DFT results

| formula | space group | functional | volume [Å3/atom] |
|---|---|---|---|
| MgVRu2 | P4/mmm, no. 123 | GGA-PBEsol | 13.9 |